DFT results

Sc2SbSe [Pmmn] was studied in r2SCAN, where its plasma energy equals 3.3 eV, its root mean square Fermi speed equals 0.47 ×10⁶ m/s, its states of both spins at Fermi level equals 0.43 per eV per atom, its electron phonon coupling lambda equals 0.21, its transport electron phonon coupling equals 0.24 and its phonon energy below which half of the transport coupling lies equals 24 meV.
Within r2SCAN, SnNi2Pr2 [Immm] is found to have a plasma energy (a) of 3.5 eV, a plasma energy (b) of 3.0 eV and a plasma energy (c) of 3.0 eV.
Within r2SCAN, Co2PdTe4 [Fd-3m] is found to have a plasma energy of 2.7 eV, a root mean square Fermi speed of 0.40 ×10⁶ m/s, a states of both spins at Fermi level of 0.39 per eV per atom, an electron phonon coupling lambda of 0.34, a transport electron phonon coupling of 0.33 and a phonon energy below which half of the transport coupling lies of 14 meV.
Within PBEsol, low-temperature phase MnBi [P63/mmc] is found to have a plasma energy (carriers by spin, majority) of 4.8 eV, a states at Fermi level (carriers by spin, majority) of 0.24 per eV per atom, an electron phonon coupling lambda (carriers by spin, majority) of 0.36, a transport electron phonon coupling (carriers by spin, majority) of 0.38, a plasma energy (carriers by spin, minority) of 1.9 eV and a states at Fermi level (carriers by spin, minority) of 0.23 per eV per atom.
Within PBEsol with spin–orbit coupling, yttrium platinum borocarbide [I4/mmm] is found to have a plasma energy of 4.8 eV, a root mean square Fermi speed of 0.49 ×10⁶ m/s, a states of both spins at Fermi level of 0.46 per eV per atom, an electron phonon coupling lambda of 1.28, a transport electron phonon coupling of 1.21 and a phonon energy below which half of the transport coupling lies of 13 meV.
Al9HfSc2 [P4/mmm] was studied in r2SCAN, where its plasma energy (a) equals 5.6 eV and its plasma energy (c) equals 5.5 eV.
Co2GdB2 [I4/mmm] was studied in PBEsol, where its plasma energy (carriers by spin, majority) equals 3.2 eV, its states at Fermi level (carriers by spin, majority) equals 0.17 per eV per atom, its electron phonon coupling lambda (carriers by spin, majority) equals 0.25, its transport electron phonon coupling (carriers by spin, majority) equals 0.26, its plasma energy (carriers by spin, minority) equals 2.7 eV and its states at Fermi level (carriers by spin, minority) equals 0.16 per eV per atom.
Sn3PdBa [I4mm] was studied in PBEsol with spin–orbit coupling, where its plasma energy equals 4.4 eV, its root mean square Fermi speed equals 0.75 ×10⁶ m/s, its states of both spins at Fermi level equals 0.35 per eV per atom, its electron phonon coupling lambda equals 0.33, its transport electron phonon coupling equals 0.33 and its phonon energy below which half of the transport coupling lies equals 10 meV.
Within r2SCAN, AlPdY4 [F-43m] is found to have a plasma energy of 1.6 eV, a root mean square Fermi speed of 0.17 ×10⁶ m/s, a states of both spins at Fermi level of 0.87 per eV per atom, an electron phonon coupling lambda of 0.52, a transport electron phonon coupling of 0.51 and a phonon energy below which half of the transport coupling lies of 11 meV.
rock salt thorium(IV) carbide [Fm-3m] was studied in r2SCAN, where its plasma energy equals 3.4 eV, its root mean square Fermi speed equals 0.47 ×10⁶ m/s, its coupling weighted logarithmic mean phonon energy equals 21 meV, its coupling weighted root mean square phonon energy equals 28 meV, its lambda times mean square phonon energy equals 560 meV² and its phonon energy below which half of lambda lies equals 28 meV.
Ti6ON2 [P-31m] was studied in r2SCAN, where its plasma energy equals 3.1 eV, its root mean square Fermi speed equals 0.27 ×10⁶ m/s, its states of both spins at Fermi level equals 0.59 per eV per atom, its electron phonon coupling lambda equals 0.43, its transport electron phonon coupling equals 0.45 and its phonon energy below which half of the transport coupling lies equals 31 meV.
PtDyAs [P63/mmc] was studied in r2SCAN, where its plasma energy equals 3.0 eV, its root mean square Fermi speed equals 0.56 ×10⁶ m/s, its coupling weighted logarithmic mean phonon energy equals 9.0 meV, its coupling weighted root mean square phonon energy equals 12 meV, its lambda times mean square phonon energy equals 47 meV² and its phonon energy below which half of lambda lies equals 9.7 meV.
Mo7Nb [P4/mmm] was studied in r2SCAN, where its plasma energy equals 6.7 eV, its root mean square Fermi speed equals 0.80 ×10⁶ m/s, its coupling weighted logarithmic mean phonon energy equals 23 meV, its coupling weighted root mean square phonon energy equals 25 meV, its lambda times mean square phonon energy equals 160 meV² and its phonon energy below which half of lambda lies equals 25 meV.
HgSb2 [P-3m1] was studied in PBEsol with spin–orbit coupling, where its plasma energy equals 5.8 eV, its root mean square Fermi speed equals 1.01 ×10⁶ m/s, its coupling weighted logarithmic mean phonon energy equals 6.9 meV, its coupling weighted root mean square phonon energy equals 9.3 meV, its lambda times mean square phonon energy equals 63 meV² and its phonon energy below which half of lambda lies equals 6.7 meV.
thorium monoarsenide [Fm-3m] was studied in r2SCAN, where its plasma energy equals 5.4 eV, its root mean square Fermi speed equals 0.63 ×10⁶ m/s, its states of both spins at Fermi level equals 0.75 per eV per atom, its electron phonon coupling lambda equals 0.40, its transport electron phonon coupling equals 0.48 and its phonon energy below which half of the transport coupling lies equals 11 meV.
Within r2SCAN, Sc3Sb2Te [Immm] is found to have a plasma energy of 3.7 eV, a root mean square Fermi speed of 0.59 ×10⁶ m/s, a coupling weighted logarithmic mean phonon energy of 18 meV, a coupling weighted root mean square phonon energy of 20 meV, a lambda times mean square phonon energy of 82 meV² and a phonon energy below which half of lambda lies of 22 meV.